First-principles data

| crystal | space group | system | functional | result |
|---|---|---|---|---|
| alpha-quartz SiO2 | P3221 | Hf on Si's site next to Sn on Si's site, charge +1, spin 1/2, about C1 symmetry, nucleus: Si with 4 O at 1.59 to 1.63 Å, 3.71 Å from the atom with the most spin, mean of 2 alike | DFT-HSE06 | net spin on the atom (in its Voronoi cell) 0.000 electrons |
| ordered Hf$_{0.5}$Zr$_{0.5}$O$_{2}$ | Pc | manganese atom occupying a hafnium lattice site, polar orthorhombic phase, Hf and Zr in alternate (001) planes, charge -2, spin 5/2, about C1 symmetry, nucleus: Hf with 7 O at 2.05 to 2.28 Å, 3.69 Å from the atom with the most spin | PBEsol on HSE06 geometries | net spin on the atom (in its Voronoi cell) 0.009 electrons |
| monoclinic HfO$_{2}$ | P2$_{1}$/c | tin–silicon defect pair (Sn$_{Hf}$–Si$_{Hf}$), charge +1, spin 1/2, about C1 symmetry, nucleus: Hf with 7 O at 2.02 to 2.28 Å, 2.15 Å from the atom with the most spin | r2SCAN on HSE06 geometries | net spin on the atom (in its Voronoi cell) -0.004 electrons |
| zinc-blende GaP | F$\bar{4}$3m | chromium atom occupying a gallium lattice site, charge -2, spin 5/2, about Td symmetry, nucleus: P with 3 Ga at 2.31 Å and 1 Cr at 2.40 Å, 2.4 Å from the atom with the most spin, mean of 4 alike | DFT-HSE06 | net spin on the atom (in its Voronoi cell) 0.038 electrons; net s spin on the atom (in its PAW sphere) -0.010 electrons; net p spin on the atom (in its PAW sphere) -0.041 electrons; net d spin on the atom (in its PAW sphere) 0.022 electrons |